Simulation summary

W2Rh4Pt3 (C2/m, No. 12) was studied in r²SCAN, where its interband part of Im ε(ω) at a photon energy of 3 eV equals 24 and its interband part of Im ε(ω) at a photon energy of 5 eV equals 7.8.